Simulation summary

Task: estimate the RPBE + harmonic transition-state theory on rescaled r2SCAN geometries and vibrations result for diffusion of interstitial H in Ni2Si (Pnma) (slowest axis [100], without tunneling correction) (remark: not checked against measurements; reaching this path from the most stable site may cost more).
Answer: log₁₀ D (D in m²/s) at 100 °C -12.3, log₁₀ D (D in m²/s) at 400 °C -9.5, log₁₀ D (D in m²/s) at 800 °C -8.3, Arrhenius activation energy Ea of diffusion at 400 °C 0.45 eV and log10 D0 (D0 in m²/s, T = 400 °C) -6.1